DFT results

crystal, space group, functional, g(EF) [per eV per atom]
orthorhombic intermetallic Ag3In, "Pmm2, no. 25", r2SCAN, 0.28
monoclinic lanthanum gallium silicide La8Ga2Si, "C2/m, no. 12", r2SCAN, 0.92
orthorhombic scandium gallium telluride Sc2GaTe, "Cmcm, no. 63", r2SCAN, 0.69
orthorhombic intermetallic Mg2RhIn2, "Ibam, no. 72", r2SCAN, 0.48
tetragonal intermetallic YAg2, "I4/mmm, no. 139", r2SCAN, 0.38
monoclinic calcium cobalt germanide Ca2Co3Ge5, "C2/c, no. 15", r2SCAN, 0.34
orthorhombic Sc3GeN, "Cmcm, no. 63", r2SCAN, 0.62
tetragonal intermetallic LaPdAuAl2, "P4/nmm, no. 129", r2SCAN, 0.55
LaNi4P2, P42/mnm, r2SCAN, 0.87
Mg2Ru5GeSi2, P4/mbm, r2SCAN, 0.45
NpMgPd6, P4/mmm, r2SCAN, 0.46
CaPtIn3, I4mm, r2SCAN, 0.47